{"compound": "yttrium scandium aluminum nitride (Y2Sc2AlN5)", "space_group": "#71", "method": "PET-OMat-S (machine-learned potential)", "lowest zone-center optical phonon frequency (negative if imaginary) [cm⁻¹]": -246.2}
{"compound": "intermetallic YMn2Cu", "space_group": "#160", "method": "DFT-PBEsol", "remark": "doubtful: the run may have ended in a false, metastable or unconverged electronic or spin state", "lowest zone-center optical phonon frequency (negative if imaginary) [cm⁻¹]": 124.4}
{"compound": "RbKPdBr4", "space_group": "Pmmm", "system": "at 1.5 GPa", "method": "DFT-HSE06", "lowest zone-center optical phonon frequency (negative if imaginary) [cm⁻¹]": 57.68}
{"compound": "intermetallic SrNiCu2", "space_group": "#160", "method": "DFT-PBEsol", "lowest zone-center optical phonon frequency (negative if imaginary) [cm⁻¹]": 65.37}
{"compound": "PtSTe", "space_group": "#216", "method": "DFT-PBEsol", "lowest zone-center optical phonon frequency (negative if imaginary) [cm⁻¹]": 62.19}
{"compound": "SbSeO", "space_group": "#139", "method": "MACE-MPA-0 (machine-learned potential)", "lowest zone-center optical phonon frequency (negative if imaginary) [cm⁻¹]": -66.64}
{"compound": "Sb2O3", "space_group": "#14", "system": "-3.6% (010) biaxial strain, out-of-plane dimension fixed", "method": "PET-OMat-S+D3(BJ) (machine-learned potential)", "lowest zone-center optical phonon frequency (negative if imaginary) [cm⁻¹]": 23.27}
{"compound": "Nb3Ag2", "space_group": "I4/mmm", "method": "DFT-PBEsol", "lowest zone-center optical phonon frequency (negative if imaginary) [cm⁻¹]": 110.7, "phonon-limited basal-plane resistivity at 300 K [μΩ cm]": 20.30, "phonon resistivity ρph parallel to c at T = 300 K [μΩ cm]": 25.33, "e-ph coupling constant": 0.483, "electron mean free path (EMFP) at 300 K [nm]": 5.854}